Calculated properties

1. Pb2Sn4S3Se3 [Pm]: DFT (PBE) unit-cell edge length a 7.363 Å, b-axis lattice constant 4.246 Å, unit cell dimension c 10.51 Å, conventional unit cell angle β 90.09 °